InSc2N3 in P-3m1, +1.6% biaxial strain in the (0001) plane | GGA-PBE | a-axis lattice constant: 3.299 Å | c: 7.787 Å | density ρ: 5.585 g/cm³ | mean distance to the closest neighbouring atom: 2.286 Å | min. Sc–1NN distance: 2.267 Å | distance from scandium to the furthest atom in its first coordination sphere: 2.300 Å